According to r2SCAN+rVV10, a Se vacancy with added F near the interface of h-BN on monolayer WSe2 (1.6 Å into the monolayer WSe2 from interface 1) (remark: one site in one model; includes a wider rearrangement of the stack; not checked against measurements) has a binding energy (positive if bound) relative to interstitial F 0.1 Å into the monolayer WSe2 (Fermi level at the VBM of monolayer WSe2) of 2.97 eV, a binding energy (positive if bound) relative to interstitial F 0.1 Å into the monolayer WSe2 (Fermi level at mid-gap of monolayer WSe2) of 1.59 eV and a binding energy (positive if bound) relative to interstitial F 0.1 Å into the monolayer WSe2 (Fermi level at the CBM of monolayer WSe2) of 0.69 eV.